Q: What does HSE06 give for K6LiCu3Si2As6 (#155)?
A: The calculated band gap with spin-orbit coupling is 0.65 eV.

Task: estimate the time-dependent r²SCAN result for ThS (#194).
Answer: main peak of electron energy loss by TDDFT 28.8 eV

Task: estimate the r2SCAN result for Li2ScZr4Se8 (#12).
Answer: width of the hyperbolic range of photon energy 0.00 eV, chroma C* 14, lightness L* 51, redness a* -9, yellowness b* -11 and least plasma energy over polarisations 3.09 eV

Task: estimate the r²SCAN+rVV10 result for Ta4OsSb4 (#87).
Answer: shear modulus 49 GPa and Young's modulus 124 GPa

Task: estimate the r2SCAN result for WMo2Re (#225).
Answer: energy of formation 0.04 eV per atom

Q: What does r2SCAN give for CaRuO4 (#60)?
A: The net moment is 0.00 μB per atom.

Task: estimate the HSE06 result for Li3Y3Se2O12 (Ia-3d).
Answer: net moment 0.00 μB per atom

Task: estimate the HSE06 result for Sr2Ca2Bi3PaO12 (#1).
Answer: calculated band gap 1.48 eV

Task: estimate the Boltzmann equation in r²SCAN+U result for Cu3V2O8 (#14).
Answer: share of the lattice thermal conductivity that is tunnelling between modes at 300 K by the Boltzmann equation in r2SCAN+U 8.50 % and mean width of the phonons, as a share of their frequency, in r2SCAN+U at 300 K 2.1 %

Q: What does r2SCAN give for Mg2ZrAlB8 (#191)?
A: The volume is 9.5 Å³ per atom.

Q: What does r2SCAN give for KTe2 (#51) (wavelength: 633, thickness: 10)?
A: The reflectance at 633 nm is 61 %, the plasmonic quality −ε1/ε2 at 633 nm is 2.18, the lightness L* is 82, the redness a* is 0.00, the yellowness b* is 0.0 and the chroma C* is 1.

Task: estimate the r2SCAN result for CsInP (#12).
Answer: volume 31.5 Å³ per atom